{"compound": "a single H adatom on monolayer 1T-SnS2", "method": "transition-state theory on PBEsol with r2SCAN+rVV10's prefactor", "remark": "the same calculation in r2SCAN+rVV10 missed its lab check on barriers", "single-path hopping rate in the most favourable direction at 25 °C [s⁻¹]": 4e+09, "single-path hopping rate in the most favourable direction at 100 °C [s⁻¹]": 1.8e+10, "single-path hopping rate in the most favourable direction at 250 °C [s⁻¹]": 1.1e+11, "single-path hopping rate in the most favourable direction at 400 °C [s⁻¹]": 3e+11}
{"compound": "a single Ni adatom on TiN(111), with a full layer of O in the places of the next N", "method": "transition-state theory on rev-vdW-DF2 with r2SCAN+rVV10's prefactor", "remark": "the same calculation in r2SCAN+rVV10 missed its lab check on barriers; an idealized termination", "single-path hopping rate in the most favourable direction at 25 °C [s⁻¹]": 82000, "single-path hopping rate in the most favourable direction at 100 °C [s⁻¹]": 3e+06, "single-path hopping rate in the most favourable direction at 250 °C [s⁻¹]": 1.9e+08, "single-path hopping rate in the most favourable direction at 400 °C [s⁻¹]": 1.8e+09}
{"compound": "single Mn atom adsorbed on the Ir(111) surface at a biaxial tensile strain of 1.5%", "method": "transition-state theory on r2SCAN+rVV10", "remark": "not checked against measurements", "single-path hopping rate in the most favourable direction at 25 °C [s⁻¹]": 1.1e+09, "single-path hopping rate in the most favourable direction at 100 °C [s⁻¹]": 5.2e+09, "single-path hopping rate in the most favourable direction at 250 °C [s⁻¹]": 3.1e+10, "single-path hopping rate in the most favourable direction at 400 °C [s⁻¹]": 8.2e+10}
{"compound": "O monomer on Au(111)", "method": "transition-state theory on r2SCAN+rVV10", "remark": "this method missed its lab check on barriers", "single-path hopping rate in the most favourable direction at 25 °C [s⁻¹]": 13000, "single-path hopping rate in the most favourable direction at 100 °C [s⁻¹]": 740000, "single-path hopping rate in the most favourable direction at 250 °C [s⁻¹]": 7.5e+07, "single-path hopping rate in the most favourable direction at 400 °C [s⁻¹]": 9.8e+08}